{"compound": "substitutional Ta at the Mo site 0.1 Å below the Mo/Si-terminated (110) surface of tetragonal MoSi2", "method": "RPBE on rescaled rev-vdW-DF2 geometries", "remark": "the same calculation in rev-vdW-DF2 missed its lab check on pure metals", "substitution energy (Ta taken from solid Ta, Mo returned to solid Mo) [eV]": 0.34, "segregation energy (from the like site 4.6 Å deep, negative if this site is favored) [eV]": -0.11}
{"compound": "substitutional N on one Si site 0.4 Å below the Si-terminated TaSi2(10-12) surface", "system": "N moves off-site on relaxation", "method": "RPBE on rescaled rev-vdW-DF2 geometries", "remark": "the same calculation in rev-vdW-DF2 missed its lab check on pure metals", "substitution energy (N taken from gaseous NH3 minus 3/2 H2, Si returned to solid Si) [eV]": 1.21, "segregation energy (from the like site 4.2 Å deep, negative if this site is favored) [eV]": -2.16}
{"compound": "substitutional Ge at a top-layer Si site of the Si-terminated NiSi2(111) surface", "method": "rev-vdW-DF2", "remark": "this method missed its lab check on pure metals", "substitution energy (Ge taken from solid Ge, Si returned to solid Si) [eV]": -0.15, "segregation energy (from the like site 4.6 Å deep, negative if this site is favored) [eV]": -0.58}
{"compound": "substitutional Ga at a top-layer Al site of the Al-terminated Al3Ta(110) surface", "method": "rev-vdW-DF2", "remark": "this method missed its lab check on pure metals", "substitution energy (Ga taken from gaseous GaH3 minus 3/2 H2, Al returned to solid Al) [eV]": -1.64, "segregation energy (from the like site 5.3 Å deep, negative if this site is favored) [eV]": -0.35}
{"compound": "one iridium atom incorporated on the aluminum sublattice of Al3Sc at 4.9 Å below the Al/Sc-terminated (111) face", "method": "RPBE on rescaled rev-vdW-DF2 geometries", "remark": "the same calculation in rev-vdW-DF2 missed its lab check on pure metals", "substitution energy (Ir taken from solid Ir, Al returned to solid Al) [eV]": -0.97}
{"compound": "Cu in place of one Pd atom in the top plane of the Pd(111) surface", "method": "r2SCAN+rVV10 on rescaled rev-vdW-DF2 geometries", "remark": "the same calculation in rev-vdW-DF2 missed its lab check on pure metals", "substitution energy (Cu taken from solid Cu, Pd returned to solid Pd) [eV]": -0.15, "segregation energy (from the like site 4.5 Å deep, negative if this site is favored) [eV]": 0.12}
{"compound": "As in place of one Si atom in the top plane of the Si-terminated PtSi(011) surface", "system": "axes b < a < c", "method": "rev-vdW-DF2", "remark": "this method missed its lab check on pure metals", "substitution energy (As taken from gaseous AsH3 minus 3/2 H2, Si returned to solid Si) [eV]": -1.07, "segregation energy (from the like site 5.1 Å deep, negative if this site is favored) [eV]": -1.40}
{"compound": "As_Nb in NbSi2(10-12) (Si-terminated, site depth 0.7 Å)", "system": "As moves off-site on relaxation", "method": "rev-vdW-DF2", "remark": "this method missed its lab check on pure metals", "substitution energy (As taken from gaseous AsH3 minus 3/2 H2, Nb returned to solid Nb) [eV]": 0.73}
{"compound": "one silver atom replacing silicon 2.1 Å into CsCl-type RuSi from the (110) facet terminated by ruthenium and silicon", "method": "BEEF-vdW on rescaled rev-vdW-DF2 geometries", "remark": "the same calculation in rev-vdW-DF2 missed its lab check on pure metals", "substitution energy (Ag taken from solid Ag, Si returned to solid Si) [eV]": 3.17, "segregation energy (from the like site 4.2 Å deep, negative if this site is favored) [eV]": 0.23}
{"compound": "one iodine atom incorporated on the cobalt sublattice of CoSi at 3.0 Å below the Co/Si-terminated (100) face", "system": "I moves off-site on relaxation", "method": "r2SCAN+rVV10 on rescaled rev-vdW-DF2 geometries", "remark": "the same calculation in rev-vdW-DF2 missed its lab check on pure metals; the slab may have a lower magnetic state; the clean slab may be magnetic; metastable, as a structure with a displaced host atom lies over 1 eV lower", "substitution energy (I taken from gaseous HI minus ½ H2, Co returned to ferromagnetic solid Co) [eV]": 7.83}
{"compound": "Zn in place of one Ru atom 4.6 Å below the Ru(10-10) surface", "method": "rev-vdW-DF2", "remark": "this method missed its lab check on pure metals", "substitution energy (Zn taken from solid Zn, Ru returned to solid Ru) [eV]": 0.51}
{"compound": "As in place of one N atom 2.4 Å below the N-terminated ε-TaN(10-11) surface", "method": "rev-vdW-DF2", "remark": "this method missed its lab check on pure metals", "substitution energy (As taken from gaseous AsH3 minus 3/2 H2, N returned to gaseous NH3 minus 3/2 H2) [eV]": 4.44, "segregation energy (from the like site 4.8 Å deep, negative if this site is favored) [eV]": -0.23}
{"compound": "Al substituting for one Mo atom at a depth of 5.2 Å in Mo(111)", "method": "RPBE on rescaled rev-vdW-DF2 geometries", "remark": "the same calculation in rev-vdW-DF2 missed its lab check on pure metals", "substitution energy (Al taken from solid Al, Mo returned to solid Mo) [eV]": -0.09}
{"compound": "single Ni_Si defect 3.1 Å beneath the Si-terminated (111) surface of C54-TiSi2", "system": "a < b < c setting", "method": "BEEF-vdW on rescaled rev-vdW-DF2 geometries", "remark": "the same calculation in rev-vdW-DF2 missed its lab check on pure metals; the clean surface is partly reconstructed; run without spin, though it may be magnetic", "substitution energy (Ni taken from ferromagnetic solid Ni, Si returned to solid Si) [eV]": 0.40, "segregation energy (from the like site 4.4 Å deep, negative if this site is favored) [eV]": -0.28}
{"compound": "one tin atom incorporated on the aluminum sublattice of RhAl at 2.2 Å below the Al/Rh-terminated (110) face", "method": "BEEF-vdW on rescaled rev-vdW-DF2 geometries", "remark": "the same calculation in rev-vdW-DF2 missed its lab check on pure metals", "substitution energy (Sn taken from solid α-Sn, Al returned to solid Al) [eV]": 1.90, "segregation energy (from the like site 4.3 Å deep, negative if this site is favored) [eV]": -0.24}
{"compound": "amorphous WN with one W atom replaced by Sb", "system": "mean value over the sites sampled", "method": "PBEsol on r2SCAN geometries", "remark": "not checked against measurements; a learned potential made the glass", "substitution energy (against bulk Sb and bulk W) [eV]": 2.78}
{"compound": "S in place of one Al atom 5.8 Å below the Al-terminated RuAl(100) surface", "method": "BEEF-vdW on rescaled rev-vdW-DF2 geometries", "remark": "the same calculation in rev-vdW-DF2 missed its lab check on pure metals", "substitution energy (S taken from gaseous H2S minus H2, Al returned to solid Al) [eV]": 1.70}
{"compound": "Hf in place of one Co atom 4.0 Å below the ferromagnetic Co(0001) surface", "method": "BEEF-vdW on rescaled rev-vdW-DF2 geometries", "remark": "the same calculation in rev-vdW-DF2 missed its lab check on pure metals", "substitution energy (Hf taken from solid Hf, Co returned to ferromagnetic solid Co) [eV]": 0.07}
{"compound": "Mg substituting for one Cu atom at a depth of 1.2 Å in Cu(110)", "method": "r2SCAN+rVV10 on rescaled rev-vdW-DF2 geometries", "remark": "the same calculation in rev-vdW-DF2 missed its lab check on pure metals", "substitution energy (Mg taken from solid Mg, Cu returned to solid Cu) [eV]": -0.12, "segregation energy (from the like site 3.7 Å deep, negative if this site is favored) [eV]": -0.21}
{"compound": "single Al impurity on a subsurface Ni site 5.2 Å deep in ferromagnetic Ni(100)", "method": "rev-vdW-DF2", "remark": "this method missed its lab check on pure metals", "substitution energy (Al taken from solid Al, Ni returned to ferromagnetic solid Ni) [eV]": -1.60}
{"compound": "Cu in place of one Si atom 5.4 Å below the Sc-terminated ScSi(010) surface", "system": "axes c < a < b", "method": "r2SCAN+rVV10 on rescaled rev-vdW-DF2 geometries", "remark": "the same calculation in rev-vdW-DF2 missed its lab check on pure metals; run without spin, though it may be magnetic", "substitution energy (Cu taken from solid Cu, Si returned to solid Si) [eV]": 1.27}
{"compound": "substitutional Cu at the Si site 2.6 Å below the Si-terminated (011) surface of MnP-type RhSi", "system": "b < a < c setting", "method": "BEEF-vdW on rescaled rev-vdW-DF2 geometries", "remark": "the same calculation in rev-vdW-DF2 missed its lab check on pure metals", "substitution energy (Cu taken from solid Cu, Si returned to solid Si) [eV]": 2.37, "segregation energy (from the like site 4.2 Å deep, negative if this site is favored) [eV]": 0.05}
{"compound": "Ni/Si-terminated NiSi(111) with one Si atom 0.3 Å below the surface replaced by Pt", "system": "b < a < c setting", "method": "rev-vdW-DF2", "remark": "this method missed its lab check on pure metals", "substitution energy (Pt taken from solid Pt, Si returned to solid Si) [eV]": 0.68, "segregation energy (from the like site 4.9 Å deep, negative if this site is favored) [eV]": -0.72}
{"compound": "Ag_Ti in Al3Ti(110) (Al-terminated, site depth 4.0 Å)", "method": "RPBE on rescaled rev-vdW-DF2 geometries", "remark": "the same calculation in rev-vdW-DF2 missed its lab check on pure metals", "substitution energy (Ag taken from solid Ag, Ti returned to solid Ti) [eV]": 1.46}
{"compound": "single Mg_Al defect in the first atomic layer of IrAl(110) (Al/Ir termination)", "method": "r2SCAN+rVV10 on rescaled rev-vdW-DF2 geometries", "remark": "the same calculation in rev-vdW-DF2 missed its lab check on pure metals", "substitution energy (Mg taken from solid Mg, Al returned to solid Al) [eV]": 0.65, "segregation energy (from the like site 4.4 Å deep, negative if this site is favored) [eV]": -0.15}
{"compound": "amorphous Zr41Si11N48 with one Zr atom replaced by Cu", "system": "mean value over the sites sampled", "method": "DFT-r2SCAN", "remark": "not checked against measurements; a learned potential made the glass", "substitution energy (against bulk Cu and bulk Zr) [eV]": 3.55}
{"compound": "S substituting for one Pt atom at a depth of 4.6 Å in Pt(111)", "method": "rev-vdW-DF2", "remark": "this method missed its lab check on pure metals", "substitution energy (S taken from gaseous H2S minus H2, Pt returned to solid Pt) [eV]": 0.80}
{"compound": "Mg substituting for one W atom at a depth of 2.2 Å in W(110)", "method": "BEEF-vdW on rescaled rev-vdW-DF2 geometries", "remark": "the same calculation in rev-vdW-DF2 missed its lab check on pure metals", "substitution energy (Mg taken from solid Mg, W returned to solid W) [eV]": 1.35, "segregation energy (from the like site 4.4 Å deep, negative if this site is favored) [eV]": 0.09}
{"compound": "stepped Rh(211) with one Rh atom at a depth of 2.2 Å replaced by Br", "method": "RPBE on rescaled rev-vdW-DF2 geometries", "remark": "the same calculation in rev-vdW-DF2 missed its lab check on pure metals", "substitution energy (Br taken from gaseous HBr minus ½ H2, Rh returned to solid Rh) [eV]": 3.28, "segregation energy (from the like site 4.5 Å deep, negative if this site is favored) [eV]": -0.46}
{"compound": "δ-Ni2Si(100) slab in which one Si atom 3.5 Å below the Ni-terminated surface is replaced by Ti", "system": "b < a < c setting", "method": "BEEF-vdW on rescaled rev-vdW-DF2 geometries", "remark": "the same calculation in rev-vdW-DF2 missed its lab check on pure metals; the clean slab may be magnetic", "substitution energy (Ti taken from solid Ti, Si returned to solid Si) [eV]": 0.68}
{"compound": "As_Ir in IrSi(011) (Si-terminated, site depth 3.5 Å)", "system": "b < a < c setting", "method": "RPBE on rescaled rev-vdW-DF2 geometries", "remark": "the same calculation in rev-vdW-DF2 missed its lab check on pure metals; a whole plane shifted sideways, so it may depend on the slab's size", "substitution energy (As taken from gaseous AsH3 minus 3/2 H2, Ir returned to solid Ir) [eV]": 1.87}
{"compound": "Al-terminated γ-TiAl(110) with one Ti atom replaced by Ag at a depth of 1.3 Å", "system": "indices in the basis of the four-atom cell's lattice vectors", "method": "rev-vdW-DF2", "remark": "this method missed its lab check on pure metals", "substitution energy (Ag taken from solid Ag, Ti returned to solid Ti) [eV]": 0.58, "segregation energy (from the like site 4.2 Å deep, negative if this site is favored) [eV]": -0.22}